Crystal	Case	Theory	Remark	Change in the anion's energy on relaxing from the neutral's geometry [eV]
gaseous VS2	name: vanadium disulfide	ωB97M-V//ωB97X-D3(BJ)	-	-0.31
gaseous ZrCpCl2	name: dichloro(cyclopentadienyl)zirconium	ωB97M-V//ωB97X-D3(BJ)	a ground state's spin is unsure; spin-contaminated	-0.16